Calculated properties

DFT-PBE run on SnHf3Se2S6, 2D slab (remark: doubtful: the cell and its end members may not have kept one structure) finished: mixing energy relative to isostructural Sn2SeS3 and Hf2SeS3 sheets = 38.60 meV per atom